formula & space group & system & theory & remark & a_iso(²⁷Al) [MHz] & ²⁷Al anisotropic hyperfine constant b (A∥ = a + 2b) [MHz] \\
\hline
w-aluminum nitride & - & Al-site Ca paired with Al-site Mg, charge -1, spin 1/2, about Cs symmetry, nucleus: Al with 4 N at 1.89 Å, 4.15 Å from the atom with the most spin, mean of 2 alike & DD-PBE0 on HSE06 geometries & the isotropic part lacks core polarization & 0.52 & 0.25 \\
alpha-alumina & R-3c & Al-site La paired with Al-site La, charge +1, spin 1/2, about C1 symmetry, nucleus: Al with 6 O at 1.81 to 1.97 Å, 1.97 Å from the atom with the most spin & DD-PBE0 on HSE06 geometries & the isotropic part lacks core polarization & -9.24 & 2.30 \\